Simulation summary

According to r2SCAN, Sc11Co4Al9 [No. 65] has a volume of 17.9 Å³ per atom.